DFT results

LAK on r2SCAN geometries run on amorphous InGaZnO4 of low density (4.75 g/cm³), O atom (of a hydroxyl; neighbours Zn at 1.99 Å (which has 4 O), In at 2.12 Å (4 O), In at 2.54 Å (5 O); H at 0.968 Å; 0.97 Å from the defect) at an O vacancy holding two H (charge +2; as one H on metal and a hydroxyl; the missing O was bonded to 1 In and 3 Zn; nearest metals Zn at 1.9 Å, In at 1.9 Å, Zn at 2.0 Å, Zn at 3.1 Å and Zn at 3.2 Å) (remark: such values missed their lab check; a learned potential made the glass) finished: nuclear quadrupole coupling constant C_Q of ¹⁷O = -6.65 MHz, asymmetry ηQ of the quadrupole coupling tensor = 0.55